Q: What does hybrid DFT (HSE06) give for TaRh₃ (P6₃/mmc)?
A: The electronic density of states near the Fermi level (within about 0.2 eV) is 0.485 states/eV per atom.

Q: What does hybrid DFT (HSE06) give for Cu2HgPbSe2Te2 (C2) (-2% uniaxial strain along [001])?
A: The electronic density of states near the Fermi level (within about 0.2 eV) is 0.084 states/eV per atom.

Task: estimate the DFT (r2SCAN) result for Hf₂Ti₂IrCu (P4/mmm) (-3.6% biaxial strain in the (001) plane, other dimensions held).
Answer: electronic density of states near the Fermi level (within about 0.2 eV) 0.426 states/eV per atom, E(ε) − E(0) 52.59 meV per atom and half-trace of the in-plane stress tensor (compression negative) -14.96 GPa

Task: estimate the rVV10 result for Ti₄AlGeC₂ (P6̄m2).
Answer: electronic density of states near the Fermi level (within about 0.2 eV) 0.402 states/eV per atom

Experiment gives Fe3Ga (Fm-3m) an ordered moment of 1.5 μB (for Fe, 298 K, site A).
Task: estimate the SOGGA result for L12 Fe3Ga (Pm-3m) (spins parallel).
Answer: electronic density of states near the Fermi level (within about 0.2 eV) 0.557 states/eV per atom, ⟨vF⟩ 2.627 10⁵ m/s, spin polarization around the Fermi energy -1.63 % and highest spin moment of any atom 2.304 μ_B

Task: estimate the rMGGAC result for Mn₃PbGe₂ (P6/mmm).
Answer: electronic density of states near the Fermi level (within about 0.2 eV) 0.688 states/eV per atom, spin polarization around the Fermi energy 0.12 % and highest spin moment of any atom 2.919 μ_B

Q: What does SOGGA11 give for Fe7Pd2 (P-3m1)?
A: The electronic density of states near the Fermi level (within about 0.2 eV) is 1.081 states/eV per atom, the spin polarization around the Fermi energy is -71.68 % and the highest spin moment of any atom is 2.838 μ_B.

Q: What does AM05 give for Ag₂CuAl₂ (C2/m)?
A: The electronic density of states near the Fermi level (within about 0.2 eV) is 0.241 states/eV per atom.

Task: estimate the hybrid DFT (HSE06) result for HfMn2Zn3 (P4/mmm) (remark: not the ground state).
Answer: electronic density of states near the Fermi level (within about 0.2 eV) 0.382 states/eV per atom, spin polarization around the Fermi energy -3.23 %, G_VRH 45.10 GPa, Young's modulus E in the Hill approximation 114.9 GPa, C11 112.7 GPa and C12 77.47 GPa

Q: What does DFT (PBEsol) give for Bi-IV (-1.5% biaxial strain in the (010) plane)?
A: The electronic density of states near the Fermi level (within about 0.2 eV) is 0.539 states/eV per atom, the E(ε) − E(0) is 3.321 meV per atom and the half-trace of the in-plane stress tensor (compression negative) is -1.326 GPa.

Q: What does DFT (PBEsol) give for Cu₄AgAl₅ (P4/mmm) (on the lattice of Cu4NiAl5)?
A: The electronic density of states near the Fermi level (within about 0.2 eV) is 0.314 states/eV per atom, the C11 is 142.0 GPa, the C12 is 181.5 GPa, the C13 is 180.6 GPa, the C33 is 156.5 GPa and the C44 is 63.47 GPa.

Q: What does mBEEF give for BaFeN3 (Pmc21)?
A: The electronic density of states near the Fermi level (within about 0.2 eV) is 0.205 states/eV per atom.

Task: estimate the DFT (r2SCAN) result for BiO₂ (I4₁/amd).
Answer: electronic density of states near the Fermi level (within about 0.2 eV) 0.255 states/eV per atom

Q: What does rev-vdW-DF2 give for NbMoTe4 (Amm2) (+1.6% uniaxial strain along [100], other dimensions held)?
A: The electronic density of states near the Fermi level (within about 0.2 eV) is 0.611 states/eV per atom, the E(ε) − E(0) is 2.194 meV per atom and the tension-positive uniaxial stress is 1.816 GPa.

Q: What does DFT (r2SCAN) give for Hf₃CoNi₂Si₃ (P3m1)?
A: The electronic density of states near the Fermi level (within about 0.2 eV) is 0.522 states/eV per atom.

Task: estimate the DFT (r2SCAN) result for ZrTiSe₂Te₂ (P3m1) (at 1.5 GPa).
Answer: electronic density of states near the Fermi level (within about 0.2 eV) 0.276 states/eV per atom

Q: What does WC give for Sc₄AsSe₃ (Cmmm) (-1.5% uniaxial strain along [010])?
A: The electronic density of states near the Fermi level (within about 0.2 eV) is 0.500 states/eV per atom.

Q: What does DFT (PBEsol) give for La₃Zn₄Sn₂ (C2/m)?
A: The electronic density of states near the Fermi level (within about 0.2 eV) is 0.643 states/eV per atom.

Task: estimate the hybrid DFT (HSE06) result for Y3Ir2AgIn3 (P-62m) (at 2 GPa).
Answer: electronic density of states near the Fermi level (within about 0.2 eV) 0.473 states/eV per atom

Q: What does AM05 give for Hf6SnBi2 (P-62m)?
A: The electronic density of states near the Fermi level (within about 0.2 eV) is 0.422 states/eV per atom.

Q: What does DFT (PBEsol) give for W₃Mo₃Pt₂ (P4̄m2)?
A: The electronic density of states near the Fermi level (within about 0.2 eV) is 0.799 states/eV per atom.

Q: What does optB88-vdW give for AgCo4Ni3 (P3m1) (-2.25% biaxial strain in the (0001) plane)?
A: The electronic density of states near the Fermi level (within about 0.2 eV) is 1.008 states/eV per atom, the spin polarization around the Fermi energy is -66.25 % and the highest spin moment of any atom is 1.625 μ_B.

Q: What does r2SCAN+SOC give for Sr₂CaRuO₆ (I4/m)?
A: The electronic density of states near the Fermi level (within about 0.2 eV) is 0.315 states/eV per atom, the highest spin moment of any atom is 1.409 μ_B and the maximum absolute local orbital moment is 0.030 μ_B.

Task: estimate the DFT (r2SCAN) result for Sc4SSe5 (C2/m) (+2.4% uniaxial strain along [100], other dimensions held).
Answer: electronic density of states near the Fermi level (within about 0.2 eV) 0.053 states/eV per atom, E(ε) − E(0) 4.309 meV per atom and tension-positive uniaxial stress 2.471 GPa